DFT results

We ran LAK on ZrHfSi₂O₈ (P2) (remark: doubtful) and found that its hole mass (harmonic mean over directions) is 2.467 m_e.
We ran r²SCAN on Mg₂CaSb₂ (P-3m1) and found that its hole mass (harmonic mean over directions) is 0.253 m_e, its shear modulus (Hill average) is 29.33 GPa, its Young's modulus (Hill average) is 71.84 GPa, its elastic constant C11 is 86.72 GPa and its elastic constant C12 is 29.26 GPa.
We ran GGA-PBEsol on GaBiAl2O6 (Pm) and found that its hole mass (harmonic mean over directions) is 2.518 m_e.
When AlGaO₃ (Pmn2₁) (+1% biaxial strain in the (001) plane, other dimensions held) is calculated with LDA (remark: doubtful), the hole mass (harmonic mean over directions) is 2.479 m_e.
When Cd5ZnS6 (R3) (-2% biaxial strain in the (0001) plane) is calculated with PBE+D3(BJ), the hole mass (harmonic mean over directions) is 0.362 m_e.
When ZrHfGe₂O₈ (C2/m) is calculated with GGA-PBE, the hole mass (harmonic mean over directions) is 1.758 m_e.
We ran r²SCAN on Al₂BiLaO₆ (I-42m) and found that its hole mass (harmonic mean over directions) is 1.248 m_e.
We ran PBE+U on TiZrSr₂O₆ (P4/mcc) (remark: doubtful) and found that its hole mass (harmonic mean over directions) is 2.209 m_e.
When Hf₃N₂O₃ (Cmcm) (-0.75% uniaxial strain along [100]) is calculated with vdW-DF-cx, the hole mass (harmonic mean over directions) is 0.893 m_e.
We ran GGA-PBEsol on Ti₃GeO₈ (P3m1) (+2% biaxial strain in the (11-20) plane, other dimensions held) (remark: doubtful) and found that its hole mass (harmonic mean over directions) is 1.360 m_e and its energy relative to the unstrained cell is 11.36 meV/atom.
We ran GLLB-SC on SbTaCl₈ (Cmmm) (at 2 GPa) and found that its hole mass (harmonic mean over directions) is 0.730 m_e.
When Ta₂Zn₄O₉ (P-3c1) (-1.5% biaxial strain in the (0001) plane, other dimensions held) is calculated with LDA, the hole mass (harmonic mean over directions) is 1.445 m_e, the energy relative to the unstrained cell is 7.861 meV/atom and the mean in-plane stress, positive in tension is -7.679 GPa.
We ran GGA-PBEsol on cadmium metavanadate (CdV₂O₆) (C2/m) and found that its hole mass (harmonic mean over directions) is 2.570 m_e.
When Sn₂GeSiO₈ (Cmmm) (-3% uniaxial strain along [010]) is calculated with LDA, the hole mass (harmonic mean over directions) is 1.327 m_e.
We ran GGA-PBEsol on Sr2ScNbO6 (Amm2) (+3% biaxial strain in the (010) plane) (remark: doubtful) and found that its hole mass (harmonic mean over directions) is 1.496 m_e.
When Hf3Si3N8 (P-6) is calculated with GGA-PBEsol, the hole mass (harmonic mean over directions) is 3.823 m_e.
We ran r²SCAN+D3(BJ)-ATM on Ti₂ZrHfO₈ (Pmm2) and found that its hole mass (harmonic mean over directions) is 2.039 m_e.
We ran r²SCAN+rVV10 on Al₂SeS (R3m) (at 1.5 GPa) and found that its hole mass (harmonic mean over directions) is 0.498 m_e.
We ran GGA-PBEsol on Al₃YLa₂O₉ (P4/mmm) (-0.75% biaxial strain in the (001) plane) (remark: doubtful) and found that its hole mass (harmonic mean over directions) is 0.933 m_e.
When elpasolite dicesium sodium yttrium hexachloride is calculated with GGA-PBEsol (remark: doubtful), the hole mass (harmonic mean over directions) is 1.906 m_e.
When a freestanding sheet of ZrHfS₄ (+1.6% uniaxial strain along a shortest lattice vector) is calculated with LDA, the hole mass (harmonic mean over directions) is 0.237 m_e.
When Pb7SSe3Te3 (Cm) is calculated with r²SCAN, the hole mass (harmonic mean over directions) is 0.168 m_e.
When SnHfO₄ (P-4m2) is calculated with SCAN, the hole mass (harmonic mean over directions) is 1.732 m_e.
We ran GGA-PBE on silver(I) carbonate (Ag₂CO₃) (P6₃/mmc) (remark: doubtful) and found that its hole mass (harmonic mean over directions) is 1.550 m_e.
When PtSn₂S₅Se (Cm) (+1% biaxial strain in the (100) plane) is calculated with GGA-PBE, the hole mass (harmonic mean over directions) is 0.449 m_e.
When AgS (Pnma) is calculated with GGA-PBE, the hole mass (harmonic mean over directions) is 2.432 m_e.
We ran PBE+D3(BJ) on Hf₄SSe₇ (Cm) (remark: doubtful: the gap is so narrow that the bands may be inverted) and found that its hole mass (harmonic mean over directions) is 0.284 m_e.
When Ti₂Si₃C₅ (R3m) is calculated with SCAN, the hole mass (harmonic mean over directions) is 0.723 m_e.
We ran GGA-PBEsol on disodium selenite (Na₂SeO₃) (P321) (+2.25% biaxial strain in the (0001) plane) and found that its hole mass (harmonic mean over directions) is 6.364 m_e, its energy relative to the unstrained cell is 4.060 meV/atom and its mean in-plane stress, positive in tension is 2.152 GPa.
When Sn₂AlLiO₆ (R3) (+2.4% biaxial strain in the (0001) plane) is calculated with GGA-PBEsol (remark: doubtful), the hole mass (harmonic mean over directions) is 3.506 m_e.
We ran GGA-PBE on In₄ZnMgO₈ (F-43m) (-3% biaxial strain in the (001) plane) (remark: doubtful) and found that its hole mass (harmonic mean over directions) is 3.784 m_e.
We ran GGA-PBE on matlockite-type BaFI (P4/nmm) (-1.5% uniaxial strain along [110]) (remark: doubtful) and found that its hole mass (harmonic mean over directions) is 1.014 m_e.